{"formula": "tetragonal Fe₂Ge₃", "sg": "#116", "xc": "DFT (r2SCAN)", "cohesive energy [eV per atom]": 4.09}
{"formula": "B11 TiAu", "sg": "#129", "case": "geometry optimized with r2SCAN", "xc": "RPA", "cohesive energy [eV per atom]": 4.38}
{"formula": "α-P4S3", "sg": "Pnma", "xc": "DFT (r2SCAN)", "cohesive energy [eV per atom]": 3.37}
{"formula": "cubic CdO", "sg": "#225", "case": "geometry optimized with r2SCAN", "xc": "AFQMC", "cohesive energy [eV per atom]": 3.22, "lab value": "cohesive energy 148 kcal/mol"}